Simulation summary

Task: estimate the HISS result for RbSbTe2(11-20) surface (space group R3m) (6.7 Å thin film).
Answer: E_vac − E_CBM 3.26 eV

Task: estimate the DFT-HSE06 result for an isolated sheet of Cu2TeCl6.
Answer: E_vac − E_CBM 4.25 eV

Task: estimate the r2SCAN+D3(BJ)-ATM result for K2CdGeO4(1 0 0) surface (space group I-4) (14.7 Å thin film).
Answer: E_vac − E_CBM 3.27 eV

Q: What does mTASK give for NaAg4Cl5(1 0 0) surface (space group I4/mmm) (7.7 Å thin film)?
A: The E_vac − E_CBM is 2.30 eV.

Q: What does DFT (LDA) give for an isolated sheet of Ge4SeSTe2 (remark: doubtful)?
A: The E_vac − E_CBM is 3.84 eV.

Task: estimate the optB88-vdW result for KHgS(0 0 1) surface (space group C2/m) (14.2 Å thin film).
Answer: E_vac − E_CBM 2.27 eV

Q: What does TM give for Rb2AgTaS4(0 1 0) surface (space group Fddd) (16.9 Å thin film)?
A: The E_vac − E_CBM is 2.89 eV.

Q: What does DFT-PBEsol give for the (11-20) surface of HgZn4Te5 (space group R3m) (6.5 Å film)?
A: The E_vac − E_CBM is 3.72 eV.

Q: What does DFT-PBEsol give for the (010) surface of SrTeO4 (space group P2/c) (6.0 Å film)?
A: The E_vac − E_CBM is 3.72 eV.

Task: estimate the DFT-HSE06 result for ordered Cd0.5Zn0.5Te(1 1 0) surface (space group Pmc21) (3.8 Å thin film).
Answer: E_vac − E_CBM 3.13 eV

Q: What does SCAN+rVV10 give for Ca2PtO4(1 0 0) surface (space group Pbam) (5.7 Å thin film)?
A: The E_vac − E_CBM is 3.70 eV.

Q: What does DFT-r2SCAN give for the (110) surface of SrCaO2 (space group P4/mmm) (22.3 Å film) (remark: doubtful: two programs disagree under PBEsol)?
A: The E_vac − E_CBM is 0.74 eV.

Task: estimate the DFT-HSE06 result for Sn2Ge3Se2Te3(11-20) surface (space group R3m) (6.3 Å thin film).
Answer: E_vac − E_CBM 4.09 eV

Q: What does MS2 give for ordered AgCl0.5Br0.5(1 1 0) surface (space group I-42d) (4.2 Å thin film)?
A: The E_vac − E_CBM is 3.73 eV.

Q: What does DFT-PBEsol give for the (010) surface of Ga3PAs2 (space group Cmc21) (10.2 Å film)?
A: The E_vac − E_CBM is 3.95 eV.

Task: estimate the DFT (LDA) result for an isolated sheet of CoTeI (space group C2/m) (1L).
Answer: E_vac − E_CBM 4.38 eV

Task: estimate the DFT (LDA) result for Pb7Se6Te(0 0 1) surface (space group C2/m) (9.6 Å thin film).
Answer: E_vac − E_CBM 3.80 eV

Task: estimate the DFT-HSE06 result for the (0001) facet of CaHfO3 (calcium hafnate) (space group R-3) (10.1 Å thin film).
Answer: E_vac − E_CBM 0.59 eV

Q: What does r2SCAN+D3(BJ) give for an isolated sheet of GaSF (space group Pnnm) (N = 4 layers)?
A: The E_vac − E_CBM is 4.81 eV.

Task: estimate the r2SCAN+SOC result for the (010) surface of Cd4SSe3 (space group C2/m) (7.9 Å film).
Answer: E_vac − E_CBM 4.78 eV

Task: estimate the DFT-r2SCAN result for BeZnS2(1 0 0) surface (space group Pmn21) (10.8 Å thin film).
Answer: E_vac − E_CBM 2.99 eV

Q: What does DFT-PBEsol give for HfPt2O6(10-11) surface (space group P-31m) (12.5 Å thin film)?
A: The E_vac − E_CBM is 5.81 eV.

Task: estimate the DFT-HSE06 result for ordered Ba0.5Ca0.5As(11-20) surface (space group P-6m2) (11.8 Å thin film).
Answer: E_vac − E_CBM 2.78 eV

Task: estimate the GAM result for ordered Hg0.5Zn0.5S(0 1 0) surface (space group Cm) (7.9 Å thin film).
Answer: E_vac − E_CBM 4.25 eV

Task: estimate the DFT-PBEsol result for an isolated sheet of Hf2S2TeSe.
Answer: E_vac − E_CBM 5.02 eV

Q: What does DFT (LDA) give for an isolated sheet of ordered WS1.5Te0.5 (space group C2/m) (1L) (remark: doubtful)?
A: The E_vac − E_CBM is 4.52 eV.

Q: What does r2SCAN+SOC give for the (1 0 0) facet of BaS3 (barium trisulfide) (space group Aea2) (10.3 Å thin film)?
A: The E_vac − E_CBM is 3.04 eV.

Q: What does r2SCAN+D3(BJ) give for NaCNS(1 1 0) surface (space group Pnma) (9.6 Å thin film)?
A: The E_vac − E_CBM is 1.58 eV.

Task: estimate the TPSS result for Ra2TeH2(1 0 1) surface (space group I4/mmm) (4.2 Å thin film).
Answer: E_vac − E_CBM 1.02 eV

Q: What does HSE06+D3(BJ) give for an isolated sheet of ordered PtSe1.8Te0.2 (space group Cm) (N = 2 layers) (remark: doubtful)?
A: The E_vac − E_CBM is 4.59 eV.

Q: What does DFT-HSE06 give for Ca4N2ClI(11-20) surface (space group R-3m) (3.7 Å thin film)?
A: The E_vac − E_CBM is 1.62 eV.

Q: What does DFT-HSE06 give for a (10-10)-oriented film of Ba2TiMnSe6 (film thickness ~12 Å) (remark: not the ground state; doubtful)?
A: The E_vac − E_CBM is 4.08 eV.